Simulation summary

compound; symmetry; case; functional; remark; result
tetragonal YGdNa2O4; I-4m2; -; r2SCAN shifted to the HSE06 gap; -; "onset of direct absorption at 1 per μm 5.75 eV; calculated onset above band gap 0.08 eV; onset of direct absorption at 10 per μm 6.22 eV; direct absorption at 589 nm 0.00 per μm; efficiency of an ideal solar cell 0.5 μm thick by direct absorption 0.0 %"
trigonal YK2Cs3F9; P-3m1; -; HSE06; -; calculated gap of one spin 8.61 eV
tetragonal PdK2FrF5; P4/mbm; -; r2SCAN; -; energy of formation -2.50 eV per atom
LaZrZn17; R3m; -; r2SCAN; metallic, and in good metals electrons carry most of the heat; "bulk over shear modulus 1.52; longitudinal sound speed 4.94 km/s; transverse sound speed 2.92 km/s; mean sound speed 3.24 km/s; Debye temperature 387 K; minimum lattice thermal conductivity 0.97 W/(m K)"
monoclinic SnNa2KF8; P2/m; 119Sn Mössbauer effect; r2SCAN; -; "isomer shift against CaSnO3 or SnO2 (Sn) -0.30 mm/s; quadrupole splitting (Sn) -0.27 mm/s; field gradient Vzz (Sn) 2.93 ×10²¹ V/m²; field gradient's asymmetry (Sn) 0.84"
trigonal IrCoSb2; P-3m1; -; r2SCAN; -; "elastic constant (C11) 183 GPa; elastic constant (C12) 74.9 GPa; elastic constant (C13) 78.7 GPa; elastic constant (C33) 263 GPa; elastic constant (C44) 88.1 GPa; elastic constant (C14) 12.1 GPa"
orthorhombic AuRuLa3; Pnma; -; r2SCAN; -; "nearest neighbours (La–Ru) 2.49 Å; nearest neighbours (La–Au) 3.16 Å"
orthorhombic RuY3; Pnma; -; r2SCAN; -; mean interband ε2 from 800 to 2500 nm 36
rhombohedral MoVTa3Se10; R3m; -; r2SCAN+rVV10; -; volume 21.6 Å³ per atom
TlErF4; Cmcm; -; r2SCAN; -; "electron density of states mass 0.63 m_e; effective density of conduction states at 300 K 1.2e+19 per cm³; distance to the next conduction band 1.25 eV; hole mass 6.0 m_e; hole density of states mass 13 m_e; effective density of valence states at 300 K 1.2e+21 per cm³"
rhombohedral LuPb4Sb3O13; R3m; -; r2SCAN+SOC; -; "valence spin splitting 2 meV; valence spin splitting coefficient α 0.07 eV Å; conduction spin splitting 0.00 meV"
orthorhombic Cr2BiCaO8; F222; -; r2SCAN+U; -; net spin moment (with spin-orbit coupling) 0.99 μB per formula unit
orthorhombic InLa2; Pnma; -; r2SCAN; -; nearest neighbours (La–In) 3.28 Å
NiAgSb6; C2/m; -; r2SCAN+rVV10; -; "states at the Fermi level per eV per atom of its element (Ni 3d) 0.65; states at the Fermi level per eV per atom of its element (Ag 4d) 0.15; states at the Fermi level per eV per atom of its element (Sb 5s) 0.069; states at the Fermi level per eV per atom of its element (Sb 5p) 0.41"
orthorhombic SnGaInLa; Pmmm; -; r2SCAN; metallic, and in good metals electrons carry most of the heat; "bulk over shear modulus 1.85; longitudinal sound speed 3.76 km/s; transverse sound speed 2.11 km/s; mean sound speed 2.35 km/s; Debye temperature 237 K; minimum lattice thermal conductivity 0.51 W/(m K)"
Sc3Ga2Al; P4/mmm; -; r2SCAN; -; "width of hyperbolic range 0.00 eV; mean interband ε2 from 800 to 2500 nm 26"
monoclinic Au6Mg5Ca; P2/m; -; r2SCAN; -; "nearest neighbours (Mg–Au) 2.77 Å; nearest neighbours (Ca–Au) 2.95 Å"
tetragonal Pt3LaB; P4mm; -; r2SCAN; -; energy of formation -0.98 eV per atom
orthorhombic Al3ZnPt2; Pmc21; -; r2SCAN; -; "wavelength (dip in reflectance) 530 nm; reflectance (dip in reflectance) 44 %"
orthorhombic IrY3C4; Immm; -; r2SCAN; -; "unscreened plasma energy of free electrons 3.55 eV; least unscreened plasma energy over polarisations 2.03 eV; lowest plasmon 14.12 eV; sunlight absorbed by an opaque piece 58 %; daylight through a 10 nm film 36 %; width of hyperbolic range 0.24 eV"
cubic TaMgSr2O6; Fm-3m; -; r2SCAN; -; states at Fermi level with spin-orbit coupling 0.34 per eV per atom
Rb2SCl4; I4/mmm; -; r2SCAN+rVV10; -; "energy above hull 67 meV/atom; cohesive energy 2.83 eV/atom; density 2.61 g/cm³"
rhombohedral NiAg3Sb3S8; R-3m; -; r2SCAN; metallic, and in good metals electrons carry most of the heat; "bulk over shear modulus 2.47; longitudinal sound speed 4.53 km/s; transverse sound speed 2.32 km/s; mean sound speed 2.60 km/s; Debye temperature 282 K; minimum lattice thermal conductivity 0.68 W/(m K)"
monoclinic NiAgF6; P21/c; -; r2SCAN+U; -; "mean spins with what they induce (Ag) 1.9 μB; mean spins with what they induce (Ni) 1.1 μB"
K2PbHgF8; P2/m; -; r2SCAN; -; "mean Bader charge (K) 0.91 e; mean Bader charge (Pb) 2.49 e; mean Bader charge (Hg) 1.29 e; mean Bader charge (F) -0.70 e"
tetragonal GaNi4Mn3; I4/mmm; -; r2SCAN; -; "interband ε2 (3 eV) 11; interband ε2 (5 eV) 7.2"
monoclinic Sc6SbAs2S3; C2/m; -; r2SCAN; -; volume 19.9 Å³ per atom
cubic RhCoZrHf; F-43m; -; r2SCAN; -; "nearest neighbours (Hf–Co) 2.80 Å; nearest neighbours (Hf–Rh) 2.80 Å; nearest neighbours (Zr–Co) 2.80 Å"
BaSO4; P21/c; -; r2SCAN; -; "hole mass (at 8° from the normal to the ab plane) 6.0 m_e; hole mass (along b) 16 m_e; hole mass (at 8° from a) 22 m_e"
orthorhombic C8H10Li4O13; C2221; -; r2SCAN+rVV10; -; energy of formation -1.17 eV per atom
triclinic PdRb4P2Se8; P-1; -; r2SCAN+rVV10; -; "field gradient Vzz (P) -2.10 ×10²¹ V/m²; field gradient's asymmetry (P) 0.90"
tetragonal InHfMg2; P4/mmm; -; r2SCAN; -; "nearest neighbours (Hf–In) 3.06 Å; nearest neighbours (Mg–Mg) 3.06 Å"